DFT results

| Formula | System | Theory | Remark | Result |
|---|---|---|---|---|
| pristine Cu(111) | N atom (bonded to H and 2 C, and to Cu of the surface) of intact adsorbed HNEt2, adsorbed at a surface density of 1.14 × 10¹⁴ per cm² | RPBE ΔSCF on r2SCAN+rVV10 geometries | not checked against measurements | core-level N 1s binding-energy shift (relative to N bonded to H and 2 C in gaseous HNEt2, after adding the adsorbate-free surface's work function) -0.21 eV |
| OH-terminated α-cristobalite SiO$_{2}$(101) bearing 4.9 single Si–OH groups per square nanometer | N atom (in F4H3N2W; bonded to H, N and W; donating an H bond to O) of the adsorbed product of the step O-WF5* + N2H4 → O-WF4(NHNH2)* + HF (earlier: WF6 binds at O-H and loses F as HF), adsorbed at a surface density of 0.61 × 10¹⁴ per cm² | PBEsol ΔSCF on r2SCAN+rVV10 geometries | not checked against measurements; the product may have lower forms | ΔBE(N 1s) vs. N bonded to 2 H and N in N$_{2}$H$_{4}$(g) -0.44 eV |
| F/Si(100)-(2×1) (1 ML, one F per dimer atom) | N atom (bonded to 2 C and Ti; one of 3 alike) of intact adsorbed Ti(NMe2)4, adsorbed at a surface density of 0.85 × 10¹⁴ per cm² | PBEsol ΔSCF on r2SCAN+rVV10 geometries | not checked against measurements; partly dissociated, with a bond stretched by over 18%; at best metastable, as a reacted form is lower | N 1s core-level shift (CLS) referenced to N bonded to 2 C and Ti in a free Ti(NMe2)4 molecule 1.12 eV |
| fluorinated monoclinic HfO$_{2}$($\bar{1}$11) surface (18.3 F/nm²) | N atom (bonded to 2 C and Sn; one of 2 alike) of intact adsorbed Sn(NMe2)4, adsorbed at a surface density of 0.76 × 10¹⁴ per cm² | r2SCAN ΔSCF on r2SCAN+rVV10 geometries | not checked against measurements; the surface is metastable, as it has a lower form; a bond of the surface opens | shift in N 1s binding energy from that of N bonded to 2 C and Sn in tetrakis(dimethylamido)tin(IV) vapour 2.25 eV; N 1s XPS binding energy shift due to initial-state effects, relative to N attached to 2 C and Sn in tetrakis(dimethylamino)tin (TDMASn) vapor 3.05 eV; ΔE$_{FS}$(N 1s) relative to N bonded to 2 C and Sn in gaseous Sn(NMe2)4 -0.80 eV |
| pseudomorphic Al$_{0.25}$Ga$_{0.75}$N layer on a GaN(0001) substrate | N atom (bonded to 1 H at 1.00 Å and 3 Ga at 1.95 Å; bonded to the added H; 1.2 Å into the Al0.25Ga0.75N from the interface at the Ga face (0001) of GaN) at interstitial H (charge +1; 0.2 Å into the Al0.25Ga0.75N from the interface at the Ga face (0001) of GaN) in a stack | r2SCAN ΔSCF on HSE06 geometries | atoms' shifts narrowly missed their lab check; one small model of the interface; the alloy is an ordered stand-in | defect-induced shift in the N 1s binding energy of the same atom 1.26 eV |
| hydroxylated anatase TiO$_{2}$(001) slab with 4.7 terminally bound OH per nm² of surface | N atom (in C4H13N2OTi; bonded to 2 C and Ti; one of 2 alike) of the adsorbed product of the step O-Ti(NMe2)3* + OH → O-Ti(NMe2)2(OH)* + NMe2 (earlier: Ti(NMe2)4 binds at O-H and loses NMe2 as HNMe2), adsorbed at a surface density of 0.78 × 10¹⁴ per cm² | HSE06 ΔSCF on r2SCAN+rVV10 geometries | not checked against measurements; the real surface's full reconstruction is left out; the product may have lower forms | N 1s core-level shift (CLS) referenced to N bonded to 2 C and Ti in a free Ti(NMe2)4 molecule 0.00 eV |
| AlN(10$\bar{1}$0) with one NH$_{2}$ on each surface Al atom and one H on each surface N atom | N atom (in C4H13N2Si; bonded to 2 C and Si; accepting an H bond from N; one of 2 alike) of the adsorbed product of the step N-H* + SiH(NMe2)3 → N-SiH(NMe2)2* + HNMe2, adsorbed at a surface density of 1.08 × 10¹⁴ per cm² | PBEsol ΔSCF on r2SCAN+rVV10 geometries | not checked against measurements; the product may have lower forms | N 1s core-level shift relative to N bonded to 2 C and Si in gas-phase SiH(NMe2)3 -1.17 eV |